DFT results

[band alignment in G0W0 (on r2SCAN's bands)] Ga2O3 (space group C2/m), (001) surface (remark: the crystal distorts in a learned potential): quasiparticle ionisation energy (IE) from G_0W_0 = 9.88 eV, EA (G0W0, most stable surface) = 6.44 eV; vs lab value: Ga2O3 (β): electron affinity 4 eV (bulk)
[band alignment in G0W0 (on r2SCAN's bands)] LiNbF6 (space group R-3), (0001) surface: quasiparticle ionisation energy (IE) from G_0W_0 = 13.21 eV, EA (G0W0, most stable surface) = 3.43 eV
[G0W0 from r2SCAN, with the vacuum from r2SCAN] LiTlBa2Mg4W2O8(PO4)4 (space group R3, rhombohedral), (0001) face: quasiparticle ionisation energy (IE) from G_0W_0 = 11.02 eV, EA (G0W0) = 6.32 eV